- Fe3CoB4 [Pm]: Meep, on r²SCAN wire-grid PER at 365 nm 24.9 dB, wire-grid transmittance T at λ = 365 nm 65 %
- NbTe4 [P4/ncc, #130]: r²SCAN+rVV10 modulus of rigidity 26 GPa, modulus of elasticity in tension 64 GPa
- Mg2MnF6 [P42/mnm]: r²SCAN modulus of rigidity 44 GPa, modulus of elasticity in tension 115 GPa
- ScInSe2 [R-3m], start: r²SCAN: GW (G0W0 from r²SCAN) calculated band gap 0.90 eV
- PTeSe3 [P2_1/m, #11]: Meep, on r²SCAN+rVV10 wire-grid PER at 193 nm 19.3 dB, wire-grid transmittance T at λ = 193 nm 27 %
- ZrHfO4(1-11) surface [P-1, #2]: r²SCAN surface energy per unit area 1.20 J m-2
- cubic NbBaO3: r²SCAN+rVV10 net spin moment 0.00 μB/atom
- Sr4NaGe3 [I4/mcm, #140]: r²SCAN (remark: the magnetic order is undecided) net spin moment 0.05 μB/atom
- ilmenite-type MnZnO3: r²SCAN+rVV10 (remark: the magnetic order is undecided) maximum local moment m_max 2.51 μ_B, μ_0M_s 0.73 T, energy of the lowest non-ferromagnetic order relative to the ferromagnetic state 0.0 meV per magnetic atom
- Bi4Ba3Li4(121) surface [Immm, #71]: r²SCAN vacuum work function 3.53 eV
- Nb5BaO8 [P4/m, #83]: linear response in r²SCAN electron-phonon mass enhancement parameter λ at the r2SCAN level, after any spin-orbit coupling correction 0.38
- AgNiCo3O8 [C2/m]: r²SCAN+U V/N 11.5 Å3/atom
- AgAlTe2 [I-42d]: B3LYP formation enthalpy -0.61 eV/atom
- YCo4B [P6/mmm], (10-12) surface: r²SCAN vacuum work function 4.15 eV
- TaHf2Ge2 [P4/mbm, #127]: r²SCAN, for the best-conducting or the mean polarisation (remark: above a zero of ε1 at 0.82 eV that is too damped to count) lowest plasmon energy for the most conductive or the average polarisation 19.15 eV
- chalcopyrite SnCdP2: TASK calculated TASK lowest direct band gap minus fundamental band gap 0.00 eV